First-principles data

Crystal; Symmetry; Method; Theoretical energy band gap [eV]
NaPSe3; P-1; HSE06; 2.18